First-principles data

Crystal  Space group  System  Functional  Result
CoAsO$_{4}$  #74  $\mathrm{Sn_{As}}$ center, 1 out of 4  HSE06  calculated width of the largest electronic gap close to E$_{F}$ 2.908 eV; calculated ε(lowest unoccupied) − ε(highest occupied) 0.000 eV; total magnetic moment per cell 1 μB; largest local magnetic moment (spin contribution) 0.132 μB
Mo$_{5}$VTi$_{2}$N$_{4}$  #25  $\mathrm{N_{i}}^{×}$ center, periodic cell with 24 atoms  TPSS  density of states within about 0.4 eV of the Fermi energy 0.532 states/eV per atom
Sn$_{2}$Ir$_{2}$Ba(010) slab  #70  8.6 Å thick film  r2SCAN+D3(BJ)  workfunction 3.65 eV
ScCuOS  P4/nmm  (101) surface, 6.6 Å film  PBEsol  electron affinity 3.23 eV